DFT results

r2SCAN run on La6Co3Te [P21/m] finished: maximum ρλ over the transport axes = 62.1 ×10⁻¹⁶ Ω m²
r2SCAN run on La5Zr3N8 [R-3m] finished: intensity reflection coefficient at 450 nm = 23 %, intensity reflection coefficient at 550 nm = 16 %, intensity reflection coefficient at 633 nm = 10 %, intensity reflection coefficient at 650 nm = 9 %
r2SCAN run on Gd2Si2O7 [C2/m], 155Gd Mössbauer spectrum finished: Gd Mössbauer isomer shift with respect to a source in SmPd3 = 0.52 mm/s, quadrupole coupling eQV_zz at the Gd site = 8.68 mm/s, zz component of the Gd electric-field-gradient tensor in its principal axis system = 19.7 ×10²¹ V/m², Gd-site field-gradient asymmetry parameter = 0.58
r2SCAN+rVV10 run on La4SiSe2S [P2/m] finished: barycentre of the filled part of the Se 4p band referenced to the Fermi energy = -4.08 eV, number of electrons in occupied 3p states per S atom = 4.6, barycentre of the filled part of the S 3p band referenced to the Fermi energy = -4.42 eV
r2SCAN run on NdIrIn2 [Cmcm] finished: Nd-5d N(EF) per eV per Nd atom = 0.85, Ir-5d N(EF) per eV per Ir atom = 0.41, In-5s N(EF) per eV per In atom = 0.052, In-5p N(EF) per eV per In atom = 0.43
r2SCAN run on CaIrZnIn [C2/m] (remark: metallic, and in good metals electrons carry most of the heat) finished: bulk/shear modulus ratio = 2.47, longitudinal elastic wave velocity (vl) = 3.47 km/s, transverse sound velocity = 1.78 km/s, average sound velocity = 1.99 km/s, Debye temp. = 215 K, minimum lattice contribution to the thermal conductivity = 0.52 W/(m K)
r2SCAN run on Zr4MnRu3 [P4/mmm] finished: interband part of Im ε(ω) at a photon energy of 0.5 eV = 52, interband part of Im ε(ω) at a photon energy of 0.75 eV = 43, interband part of Im ε(ω) at a photon energy of 1 eV = 39, interband part of Im ε(ω) at a photon energy of 1.25 eV = 32, interband part of Im ε(ω) at a photon energy of 1.5 eV = 28, interband part of Im ε(ω) at a photon energy of 2 eV = 22
r2SCAN run on β-FeSi2 finished: band-gap shift per unit pressure = 15.2 meV/GPa, computed bandgap volume deformation potential αV = -2.99 eV, computed change in the smallest direct energy gap per unit volumetric strain = -3.43 eV, bulk modulus −V(∂P/∂V) = 197 GPa; vs experiment: bulk modulus = 243.5 GPa
r2SCAN run on Pd4Ag2Au5 [P-1] finished: formation energy from the elements = -0.12 eV atom⁻¹
r2SCAN run on CaPd2Ga [P63/mmc] finished: average volume per atom = 19.3 A^3/atom
r2SCAN run on LaOS [Cmce] finished: energy separation between the two highest valence bands = 1.20 eV
r2SCAN+rVV10 run on C16H15NO [P1] finished: density of states effective mass for electrons = 2.9 m_0, effective density of states in the conduction band at 300 K = 1.2e+20 cm^-3, energy distance from the lowest conduction band to the next = 0.04 eV, effective mass of a hole (m*h) = 4.0 m_0, hole density-of-states effective mass = 6.2 m_0, 300 K effective density of valence-band states NV = 3.9e+20 cm^-3
HSE06 run on K2Cu2NpS4 [C2/m] finished: computed minimum direct band gap = 1.69 eV
r2SCAN+U+rVV10 run on LiMnIn2Br5 [Cmc21] finished: nearest-neighbour Li–Br distance = 2.45 Å, nearest-neighbour Mn–Br distance = 2.68 Å, nearest-neighbour In–Br distance = 3.11 Å
r2SCAN+U run on NiAu2AlO6 [C2/c] finished: bulk modulus K = 164 GPa
r2SCAN run on Sr4YZn5 [P4/mmm] finished: plasma energy = 4.14 eV, root mean square (RMS) electron velocity on the Fermi surface = 5.09 ×10⁵ m/s, ρ·λ = 16.0 ×10⁻¹⁶ Ω m², ωp,min = 3.26 eV, maximum plasma energy ħω_p = 4.52 eV, ρλ along the most favorable axis = 13.4 ×10⁻¹⁶ Ω m²